* hexagonal diamond Si(0001) (#194), 15.9 Å film, hydrogen-capped: DFT-PBEsol E<sub>vac</sub> − E<sub>VBM</sub> 4.4 eV
* Cd<sub>2</sub>AsPSe<sub>6</sub> (#146), 2D form, 4 layers: r2SCAN+D3(BJ) (remark: doubtful) E<sub>vac</sub> − E<sub>VBM</sub> 6.2 eV
* ZrTiO<sub>4</sub>(100) (#119), 5.9 Å film: DFT-PBE E<sub>vac</sub> − E<sub>VBM</sub> 6.6 eV
* CdZnS<sub>2</sub>(11-20) (#160), 6.0 Å film: PBE+D3(BJ) E<sub>vac</sub> − E<sub>VBM</sub> 6.0 eV
* Al<sub>2</sub>NP(11-20) (#156), 3.5 Å film: DFT-PBEsol E<sub>vac</sub> − E<sub>VBM</sub> 5.8 eV
* HgZn<sub>2</sub>Te<sub>3</sub>(11-20) (#156), 4.4 Å film: DFT-PBEsol E<sub>vac</sub> − E<sub>VBM</sub> 5.3 eV
* InTe (#160), 2D form, 1 layer: PBE+D3(BJ) E<sub>vac</sub> − E<sub>VBM</sub> 5.5 eV
* BiSbSeTe<sub>2</sub> (#12), 2D form, 1 layer: PBE+D3(BJ) E<sub>vac</sub> − E<sub>VBM</sub> 5.1 eV
* WSSe (#160), 2D form, 1 layer: rSCAN (remark: doubtful) E<sub>vac</sub> − E<sub>VBM</sub> 6.0 eV
* TiSiN2O (Cc), (010) surface, 11.6 Å film: rSCAN E<sub>vac</sub> − E<sub>VBM</sub> 5.5 eV
* In<sub>3</sub>AlGa<sub>2</sub>Se<sub>6</sub>, 2D form: DFT-r2SCAN (remark: doubtful) E<sub>vac</sub> − E<sub>VBM</sub> 6.4 eV
* ZrSn<sub>2</sub>S<sub>6</sub>, 2D form: HSEsol E<sub>vac</sub> − E<sub>VBM</sub> 7.4 eV
* ZnSnAsP (Cc), (010) surface, 4.1 Å film: DFT-r2SCAN E<sub>vac</sub> − E<sub>VBM</sub> 5.4 eV
* In<sub>2</sub>SSe, 2D form: PBE+D3(BJ) (remark: doubtful) E<sub>vac</sub> − E<sub>VBM</sub> 6.2 eV
* Ge<sub>2</sub>SiC(11-20) (#160), 3.5 Å film: DFT-PBE E<sub>vac</sub> − E<sub>VBM</sub> 4.9 eV
* Ge<sub>2</sub>Sc<sub>2</sub>SeTe<sub>4</sub>(010) (#8), 8.6 Å film: DFT-PBEsol E<sub>vac</sub> − E<sub>VBM</sub> 4.8 eV
* InGaS2 (P63mc), sheet, 3 layers: HSE06+D3(BJ) (remark: doubtful) E<sub>vac</sub> − E<sub>VBM</sub> 6.8 eV
* Sn2SSe (Pmc21), sheet, 2 layers: rev-vdW-DF2 (remark: doubtful) E<sub>vac</sub> − E<sub>VBM</sub> 4.6 eV
* stishovite (SiO2) (P42/mnm), (001) surface, 6.7 Å film: r2SCAN+rVV10 E<sub>vac</sub> − E<sub>VBM</sub> 7.2 eV; vs experimental value: SiO2 (amorphous): ionisation energy 9.4 eV
* Cs<sub>2</sub>FI(100) (#127), 4.4 Å film: DFT-HSE06 E<sub>vac</sub> − E<sub>VBM</sub> 4.2 eV
* Bi<sub>2</sub>Sb<sub>2</sub>SeTe<sub>5</sub> (#12), 2D form, 1 layer: DFT-HSE06 E<sub>vac</sub> − E<sub>VBM</sub> 5.3 eV
* LiSi<sub>2</sub>N<sub>3</sub>(110) (#36), 4.6 Å film: DFT-PBEsol E<sub>vac</sub> − E<sub>VBM</sub> 5.3 eV
* Ga2AlP3 (P3m1), (11-20) surface, 7.7 Å film: PBE+D3 E<sub>vac</sub> − E<sub>VBM</sub> 5.4 eV
* BiAsSe<sub>2</sub>Te (#160), 2D form, 2 layers: HSE06@PBE (remark: doubtful) E<sub>vac</sub> − E<sub>VBM</sub> 5.6 eV
* Sb<sub>2</sub>Se<sub>2</sub>Te (#160), 2D form, 2 layers: DFT (LDA) (remark: doubtful) E<sub>vac</sub> − E<sub>VBM</sub> 4.7 eV
* zinc-blende CdS(110) (#216), 16.5 Å film: DFT-PBE E<sub>vac</sub> − E<sub>VBM</sub> 6.0 eV; vs experimental value: CdS (phase not stated): ionisation energy 6.7 eV (single crystal, (110) face, 1x1 surface)
* Ga<sub>5</sub>AlAs<sub>6</sub>(010) (#8), 18.3 Å film: DFT-PBE E<sub>vac</sub> − E<sub>VBM</sub> 5.0 eV
* HfZrO<sub>4</sub>(110) (#88), 7.1 Å film: DFT-PBE E<sub>vac</sub> − E<sub>VBM</sub> 6.2 eV
* hexagonal CsCdBr<sub>3</sub>(10-10), 13.2 Å film: DFT-PBEsol E<sub>vac</sub> − E<sub>VBM</sub> 5.7 eV
* Na5Cl3Br2 (C2/m), (100) surface, 9.1 Å film: DFT-PBEsol E<sub>vac</sub> − E<sub>VBM</sub> 6.4 eV
* TiBi<sub>2</sub>AlO<sub>6</sub>(11-20) (#148), 11.1 Å film: DFT-r2SCAN E<sub>vac</sub> − E<sub>VBM</sub> 4.8 eV
* In<sub>2</sub>TeSe (#160), 2D form, 3 layers: PBE+D3(BJ) (remark: doubtful) E<sub>vac</sub> − E<sub>VBM</sub> 5.3 eV